GGA-PBE predicts that rhombohedral Ag6SiMoO8 (space group R3) (+2.25% (10-10) biaxial strain, out-of-plane dimension fixed) has a mean nearest-neighbour (NN) spacing of 1.908 Å, a min. O–1NN distance of 1.670 Å and a distance from oxygen to the furthest atom in its first coordination sphere of 1.808 Å.
GGA-PBE predicts that TlI-type silver chloride has a calculated VBM–CBM gap of 0.46 eV. In the lab, AgCl (phase not stated) shows a band gap of 3.2 eV (50 K).
GGA-PBE gives monoclinic Ti2MoRu (space group P2/m) a calculated VBM–CBM gap of 0.00 eV.
GGA-PBEsol predicts that rhombohedral ScZnGaO4 (space group R3m) has a ρ of 4.980 g/cm^3, a mean nearest-neighbour (NN) spacing of 1.991 Å, an a of 3.285 Å, a c-axis length of 26.12 Å and an average of the 6 shortest interatomic distances from the Ga site of 2.109 Å.